According to DFT-HSE06, the (10-10) facet of As2HfMg (space group R-3m) (4.4 Å thick) has a theoretical bandgap energy of 0.0 eV. According to r2SCAN+rVV10, a neutral Si monovacancy (9-fold site) in HfNi6Si4 (space group P-6m2) (supercell size: 33 atoms, reference: pure elements) has a defect formation energy of 3.0 eV. At the DFT-r2SCAN level, Cu2HgS4Sn (space group Pmn2_1) shows an average volume per atom of 21 Å³ per atom. At the HSE06+D3 level, a sheet of Br3In (space group C2/m) (N = 2 layers) shows an electron affinity χ of 4.1 eV. At the rVV10 level, an In-for-Sn substitution in S2Se2SnV (space group P-3m1) (substituted fraction x = 1/4) shows an electronic DOS in a window of about ±0.4 eV centered on the Fermi energy of 0.531 states/eV per atom, a near-E_F spin polarization of 54.20 %, a total spin magnetic moment of the cell of 3.703 μ_B and a maximum spin magnetic moment on a single atom of 1.156 μ_B. According to rev-vdW-DF2, Nb3Ni2 (space group I4/mmm) (remark: doubtful: it includes the strain energy of another functional's geometry) has an enthalpy of formation of -0.1 eV/atom. At the r2SCAN+SOC level, AgW7 (space group Cmmm) (remark: doubtful: it includes the strain energy of another functional's geometry) shows an enthalpy of formation of 0.2 eV/atom. At the r2SCAN+rVV10 level, Zn substituting for Ga (next to 1 In, 2 S and 1 Se) in a sheet of In3Ga3SSe5 (1 in 9) shows a total spin magnetic moment of the cell of 1 μ_B and a maximum spin magnetic moment on a single atom of 0.139 μ_B. At the r2SCAN+D3(BJ) level, Zr2SeTe3 (space group Pm) shows an average volume per atom of 30 Å³ per atom. According to BEEF-vdW, CHf4N (space group I4_1md) has a theoretical bandgap energy of 0.0 eV. At the optPBE-vdW level, C4Hf5N (space group I4/m) (remark: doubtful: it includes the strain energy of another functional's geometry) shows an enthalpy of formation of -1.3 eV/atom. According to DFT-r2SCAN, Zn substituting for Zr in AlB2-type ZrB2 (space group P6/mmm) (1 in 8) has an electronic DOS in a window of about ±0.4 eV centered on the Fermi energy of 0.125 states/eV per atom. According to DFT-HSE06, the (110) facet of Al2CoCuRu2 (space group P4/mmm) (6.1 Å thick) has a near-E_F spin polarization of 26.45 % and a maximum spin magnetic moment on a single atom of 1.753 μ_B. According to r2SCAN+SOC, the (101) facet of B2Mo2V (space group P4/mbm) (8.2 Å thick) has an electronic DOS in a window of about ±0.2 eV centered on the Fermi energy of 0.487 states/eV per atom. According to DFT-HSE06, the (100) surface of RbSnCl3 (space group P21/m) (5.5 Å film) has a VBM depth below vacuum of 7.0 eV. At the DFT-r2SCAN level, a neutral P vacancy in Al2PAs (space group C2/m) (32-atom cell, from the pure elements) shows a defect formation energy of 2.0 eV. At the DFT (LDA) level, the (010) facet of CaF6Mn (space group C2/m) (14.3 Å thick) (remark: doubtful: it includes the strain energy of another functional's geometry) shows an E_surf of 0.7 J/m^2. According to PET-OMat-S (machine-learned potential), TaV4Ni (space group Cmmm) has a modulus of rigidity (Hill average) of 46.13 GPa, a Hill-averaged Young's modulus of 127.6 GPa, a highest Γ-point phonon frequency of the simulation cell of 285.5 cm-1, a ν_H of 0.383, a polycrystalline longitudinal sound velocity of 5.230 km/s and a transverse sound velocity v_t of the polycrystalline aggregate of 2.280 km/s. According to DFT-HSE06, the (11-20) facet of AuBa2Ca (space group R3m) (6.7 Å thick) has a work function φ of 2.4 eV. According to r2SCAN+D3(BJ), an Y-for-Hf substitution in HfPt2S6 (space group R-3) (substituted fraction x = 1/4) has a length of lattice vector a of 6.086 angstrom, a lattice parameter c of 17.23 angstrom, an avg. dopant–NN distance (6 neighbors) of 2.680 angstrom and a relative change in mean atomic volume of 0.533 %. According to MACE-MPA-0 (machine-learned potential), Ba2La4O2Sb3 (space group I4/mmm) has a bulk modulus B of 43 GPa. At the vdW-DF2 level, the (110) facet of La4Se5Y (space group I4/mmm) (11.9 Å thick) shows an electronic DOS in a window of about ±0.2 eV centered on the Fermi energy of 0.743 states/eV per atom. At the DFT-PBEsol level, a neutral Cu-on-Pt antisite (site 3 of 3) in Pt5Cu7 (space group C2/m) (36-atom cell) shows an electronic DOS in a window of about ±0.4 eV centered on the Fermi energy of 0.627 states/eV per atom. According to DFT-PBEsol, the (10-10) facet of AlGa2Ni4Y (space group R-3m) (4.6 Å thick) has a work function φ of 4.1 eV. According to DFT-HSE06, a Ga-for-Ge substitution in ordered Ge1.5Si1.5N4 (space group R3) (substituted fraction x = 1/6) has a theoretical widest gap in the density of states around E_F of 4.069 eV, a theoretical HOMO-LUMO gap of 0.000 eV, a total spin magnetic moment of the cell of 1 μ_B and a maximum spin magnetic moment on a single atom of 0.223 μ_B. At the r2SCAN+rVV10 level, BaCoSi2 (space group Pmmn) shows an enthalpy of formation of -0.5 eV/atom. At the r2SCAN+D3(BJ) level, the (11-20) surface of In4PAs3 (space group R-3m) (9.9 Å film) shows an electronic DOS in a window of about ±0.2 eV centered on the Fermi energy of 0.379 states/eV per atom. At the DFT-HSE06 level, the (100) facet of Nb2Te3 (space group C2/m) (18.6 Å thick) shows an electronic DOS in a window of about ±0.2 eV centered on the Fermi energy of 0.385 states/eV per atom. At the DFT-PBEsol level, Cs2CoSiO4 (space group Cmc21) shows a maximum spin magnetic moment on a single atom of 2.346 μ_B. At the DFT-r2SCAN level, a sheet of Mo4NbSSe9 shows a length of lattice vector a of 5.800 angstrom, a length of lattice vector b of 16.72 angstrom and a distance between the outermost atomic planes of 3.362 angstrom. According to AM05, a neutral Cs monovacancy in CsH6IrPb (space group P3m1) (supercell of 72 atoms) has a theoretical widest gap in the density of states around E_F of 0.860 eV and a theoretical HOMO-LUMO gap of 0.079 eV. At the sX-LDA level, a Cs-for-Ba substitution in BaLaMgO6Ru (space group I-4) (substituted fraction x = 1/4) (remark: not the ground state; doubtful: the cells may be in different spin or electronic states, so their differences needn't come from the stated change) shows a theoretical widest gap in the density of states around E_F of 2.329 eV and a maximum spin magnetic moment on a single atom of 2.355 μ_B.